Calculated properties

According to r2SCAN, Ti substituting for Ni at the Σ9 (221)[1-10] symmetric tilt grain boundary in CsCl-type NiAl (substituting for Ni 2.8 Å from the boundary plane, one solute atom per 0.74 nm²) (remark: not checked against measurements) has a solute segregation energy, referenced to a substitutional site in bulk NiAl (negative values favour segregation) of -0.35 eV.